Computed values

## HfZnAl2 (space group I4/mmm)
SevenNet-l3i5 (machine-learned potential) results
min. optical phonon freq. at Γ (imag. as negative): 74.70 cm^-1

## BeZnSe₂ (space group Pmn2₁)
DFT-PBEsol results
volume: 19.5 Å3/atom

## MgCdZn₂Se₄ (space group P-42m)
DFT (r2SCAN) results
min. optical phonon freq. at Γ (imag. as negative): 55.43 cm^-1
orientation-averaged phonon thermal conductivity at 300 K: 7.688 W/m·K
in-plane (⊥ c) lattice thermal conductivity at 300 K: 7.696 W/m·K
κL,c(300 K): 7.672 W/m·K
isotopically pure lattice thermal conductivity κ_pure at 300 K, averaged over x, y and z: 7.981 W/m·K

## AlBN₂ (space group Pmn2₁)
DFT (r2SCAN) results
remark: without LO-TO splitting
highest Γ-point phonon frequency: 997 cm^-1

## D03 Cu₃Al, +0.75% uniaxial deformation along [111]
DFT (r2SCAN) results
electronic density of states near the Fermi level (within about 0.2 eV): 0.256 states/eV per atom
mean magnitude of the group velocity on the Fermi surface: 12.20 10⁵ m/s
energy relative to the unstrained structure: 0.577 meV per atom
uniaxial stress σ (positive in tension): 2.074 GPa

## ordered Mg₀.₇₅Zn₀.₂₅O (space group Pm-3m), external pressure of 20 GPa
hybrid DFT (HSE06) results
calculated electronic band gap: 4.80 eV

## NiAg₇ (space group Fm-3m)
DFT-PBEsol results
volume: 15.9 Å3/atom

## GaAlBSb₃ (space group Imm2)
DFT (r2SCAN) results
volume: 25.3 Å3/atom

## SiP (space group P-3m1), (0001)-plane biaxial strain: -1%
r2SCAN+D3(BJ) results
energy relative to the unstrained structure: 2.782 meV per atom
mean in-plane stress σ∥ (positive = tensile): -2.179 GPa

## NiAlF6 (space group C2/m)
PBEsol+SOC results
maximum site-projected spin moment: 0.814 μ_B
maximum absolute local orbital moment: 0.099 μ_B

## ordered ZnS₀.₂Te₀.₈ (space group Imm2)
DFT-PBEsol results
formation energy: -0.46 eV/atom

## In₂SiO₅ (space group Cmcm)
DFT (r2SCAN) results
density ρ: 5.789 g/cm^3
average distance from each atom to its closest neighbor: 1.867 Å
a-axis length: 3.882 Å
lattice parameter b: 10.31 Å
lattice parameter c: 9.683 Å
average of the 6 shortest interatomic distances from the Si site: 1.840 Å

## CaCu₂SiS₄ (space group I-42m)
DFT (LDA) results
bulk modulus K: 75 GPa

## In₃Al₂Sb₂As₃ (space group R3m), +1% uniaxial deformation along [1-100]
r2SCAN+D3(BJ)-ATM results
energy relative to the unstrained structure: 0.657 meV per atom
uniaxial stress σ (positive in tension): 0.771 GPa

## BaAuCuZn (space group R3m)
HSEsol results
calculated electronic band gap: 0.00 eV

## WMo2S2Se4 (space group Cm), +1.2% uniaxial strain along [010]
optB88-vdW results
energy relative to the unstrained structure: 1.514 meV per atom
uniaxial stress σ (positive in tension): 1.964 GPa